Calculated properties

Q: What does PBE give for tetragonal ordered PbHf₀.₅Ti₀.₅O₃ [I4/m] (-0.8% biaxial strain in the (001) plane)?
A: The energy relative to the unstrained cell is 1.477 meV/atom and the mean in-plane stress, positive in tension is -2.219 GPa.